A surface Co atom (bonded to 9 Co, and to F and Mo of the adsorbate; level with the adsorbate-free surface's top heavy atom) beside reacted MoF6 (split into F5Mo (on Co) and F (on Co)) on bare (0001)-oriented cobalt surface (coverage 1.19 × 10¹⁴ cm⁻²) was studied in PBEsol ΔSCF on r2SCAN+rVV10 geometries (remark: its lab check passed, but had no case like this; other products may be lower; about the mean of a spin-split line), where its core-level Co 2p3/2 binding-energy shift (relative to the substrate's own line) equals -0.09 eV.

A surface Co atom (bonded to 7 Si, and to Cl of the adsorbate; 0.5 Å below the adsorbate-free surface's top heavy atom) beside reacted SiMe2Cl2 (split into C2H6ClSi (on Co) and Cl (on Co and Si)) on bare CoSi2(111), ending in a Si-Co-Si trilayer (coverage 0.91 per nm²) was studied in RPBE ΔSCF on r2SCAN+rVV10 geometries (remark: its lab check passed, but had no case like this; other products may be lower), where its core-level Co 2p3/2 binding-energy shift (relative to the substrate's own line) equals -0.28 eV.

Within r2SCAN ΔSCF on r2SCAN+rVV10 geometries, a Co atom (in C7H5CoO2; bonded to 7 C) of reacted CoCp(CO)2 (inserted into a surface Si-Si bond) on Si(100)-(2×1), with one F on each dimer atom (coverage 0.85 per nm²) (remark: not checked against measurements; other products may be lower; less sure for a transition metal in a compound) is found to have a core-level Co 2p3/2 binding-energy shift (relative to Co bonded to 7 C in gaseous CoCp(CO)2) of -0.53 eV, an initial-state part of the Co 2p3/2 shift (relative to Co bonded to 7 C in gaseous CoCp(CO)2) of 1.42 eV and a final-state (screening) part of the Co 2p3/2 shift (relative to Co bonded to 7 C in gaseous CoCp(CO)2) of -1.95 eV.

Within PBEsol ΔSCF on r2SCAN+rVV10 geometries, a Co atom (in C6H5CoO; bonded to 6 C, and to 3 W of the surface) of the adsorbed product of the step CoCp(CO)2 → Co(C5H5)(CO)* + CO* on bare (110)-oriented tungsten surface (coverage 0.88 × 10¹⁴ cm⁻²) (remark: not checked against measurements; the product may have lower forms; less sure for a transition metal in a compound) is found to have a core-level Co 2p3/2 binding-energy shift (relative to Co bonded to 7 C in gaseous CoCp(CO)2, after adding the adsorbate-free surface's work function) of -2.48 eV.

Within PBEsol ΔSCF on r2SCAN+rVV10 geometries, a Co atom (in C6H5CoO; bonded to 6 C, and to 2 Rh of the surface) of the adsorbed product of the step CoCp(CO)2 → Co(C5H5)(CO)* + CO* on bare (111)-oriented rhodium surface (coverage 1.01 × 10¹⁴ cm⁻²) (remark: not checked against measurements; the product may have lower forms; less sure for a transition metal in a compound) is found to have a core-level Co 2p3/2 binding-energy shift (relative to Co bonded to 7 C in gaseous CoCp(CO)2, after adding the adsorbate-free surface's work function) of -2.39 eV.